Computed values

the pyrite-type PdAs<sub>2</sub> (110) surface was studied in r²SCAN, where its γ<sub>surf</sub> equals 1.09 J m-2.